formula & system & theory & remark & activation barrier for a jump into an adjacent vacant W site [eV] \\
\hline
Ta at an W site in a-W$_4$N & mean over sites & r²SCAN & not checked against measurements; a learned potential made the glass; sites were chosen for an easy hop of the host's atom & 0.64 \\